| crystal | symmetry | case | functional | remark | result |
|---|---|---|---|---|---|
| InGa2Al2Sb5 | R3m, no. 160 | - | PET-OMAD-S (machine-learned potential) | - | elastic constant C44 21.99 GPa |
| Zn3In2Te6 | P3m1, no. 156 | Hg-on-In substitution (Hg_In) (4-fold site), site fraction 1/6 | rVV10 | doubtful: the moment doesn't fit the electron count, so bands are partly filled on this k-mesh | net μ_spin per cell 0.554 μB; largest atomic spin magnetic moment 0.045 μB |
| Zn2PBr | R3m | sheet, 3 layers | DFT (r2SCAN) | doubtful | CBM depth below vacuum 4.08 eV |
| SnGeS4 | I-4 | Sb substituting for Ge, 1 in 5 | RPBE | - | net μ_spin per cell 1 μB; largest atomic spin magnetic moment 0.194 μB |